DFT results

crystal, space group, case, functional, remark, result, expt.
orthorhombic YCoIn2, Cmcm, -, HSE06, -, density of states within about 0.2 eV of the Fermi level 0.542 states/eV per atom, -
hexagonal Ta2Mo3C2N3, P-6m2, -, r2SCAN, -, density of states within about 0.2 eV of the Fermi level 0.271 states/eV per atom, -
cubic La2PdCu, Fm-3m, -, BEEF-vdW, -, density of states within about 0.2 eV of the Fermi level 1.050 states/eV per atom; shear modulus (Hill average) 17.15 GPa; Young's modulus (Hill average) 46.91 GPa; elastic constant C11 84.15 GPa; elastic constant C12 46.56 GPa; elastic constant C44 16.13 GPa, -
rhombohedral LaPdNiZn, R3m, -, HSE06, -, density of states within about 0.2 eV of the Fermi level 0.405 states/eV per atom; mean Fermi velocity 5.007 10⁵ m/s, -
trigonal LaAlGa2, P-3m1, -, PBEsol, -, density of states within about 0.2 eV of the Fermi level 0.530 states/eV per atom, -
tetragonal HfRh4Zn2Al, P4/mmm, -, r2SCAN, -, density of states within about 0.2 eV of the Fermi level 0.203 states/eV per atom, -
rhombohedral Ge2MnSe4, R-3m, external pressure of 3 GPa, r2SCAN, -, density of states within about 0.2 eV of the Fermi level 0.380 states/eV per atom; spin polarisation near the Fermi level 48.93 %; largest spin moment on one atom 3.918 μB, -
tetragonal Rh2ZnAl, P4/mmm, -, LDA, -, density of states within about 0.2 eV of the Fermi level 0.269 states/eV per atom; mean Fermi velocity 7.392 10⁵ m/s, -
cubic Cr6AlGe, Pm-3, at the lattice parameters of Mo6AlGe, r2SCAN+SOC, -, density of states within about 0.2 eV of the Fermi level 0.829 states/eV per atom, -
WSnS2Se2, P-3m1, -, vdW-DF3-opt1, -, density of states within about 0.2 eV of the Fermi level 0.269 states/eV per atom, -
LuPd4In, F-43m, on the lattice of LuCu4In, PBEsol, -, density of states within about 0.2 eV of the Fermi level 0.489 states/eV per atom, -
tetragonal NiPt5Fe2, I4/mmm, "(001) biaxial strain, ε = -1.2%", LDA, -, density of states within about 0.2 eV of the Fermi level 1.223 states/eV per atom; spin polarisation near the Fermi level -55.94 %; largest spin moment on one atom 3.009 μB, -
cubic Mg2Sc6CO, Fm-3m, -, AM05, -, density of states within about 0.2 eV of the Fermi level 1.112 states/eV per atom, -
tetragonal Ta2VPt, P4/mmm, -, LDA, -, density of states within about 0.2 eV of the Fermi level 0.883 states/eV per atom; mean Fermi velocity 3.768 10⁵ m/s, -
D03 Cu3Al, -, -, PBEsol, -, density of states within about 0.2 eV of the Fermi level 0.268 states/eV per atom; mean Fermi velocity 11.73 10⁵ m/s; shear modulus (Hill average) 39.15 GPa; Young's modulus (Hill average) 108.3 GPa; elastic constant C11 158.3 GPa; elastic constant C12 152.2 GPa, "Cu3Al (bcc, Im-3m): Young's modulus 81.4 GPa (polycrystal, 873 K)"
TiAu4, I4/m, +2.4% biaxial strain in the (110) plane, AM05, "doubtful: the average over energy may be far from the value at the Fermi level itself, and can even change the other way", density of states within about 0.2 eV of the Fermi level 0.711 states/eV per atom, -
tetragonal ScZrGa, P4/nmm, -, mBEEF, -, density of states within about 0.2 eV of the Fermi level 0.755 states/eV per atom, -
tetragonal TiAu2, P4/nmm, -, OFR2, -, density of states within about 0.2 eV of the Fermi level 0.448 states/eV per atom, -
tetragonal SrIrNiB2, I-4m2, -, r2SCAN, -, density of states within about 0.2 eV of the Fermi level 0.350 states/eV per atom, -
orthorhombic NiAsS, Pmn21, -, TM, -, density of states within about 0.2 eV of the Fermi level 0.601 states/eV per atom, -
orthorhombic Si3C, Pmn21, "(100) biaxial strain, ε = -0.5%", AM05, -, "density of states within about 0.2 eV of the Fermi level 0.119 states/eV per atom; energy relative to the unstrained cell 0.608 meV/atom; mean in-plane stress, positive in tension -1.432 GPa", -
MgTiRu2, P4/mmm, on the lattice of MgVRu2, MS-PBEl, -, density of states within about 0.2 eV of the Fermi level 0.898 states/eV per atom; mean Fermi velocity 4.066 10⁵ m/s, -
trigonal Cr2SiMoC4, P3m1, at the lattice parameters of Ti2SiMoC4, HSE06, -, density of states within about 0.2 eV of the Fermi level 0.175 states/eV per atom; spin polarisation near the Fermi level 62.05 %; largest spin moment on one atom 2.563 μB, -
Ti4PdAu, Cmmm, -, HSE06, -, density of states within about 0.2 eV of the Fermi level 0.408 states/eV per atom, -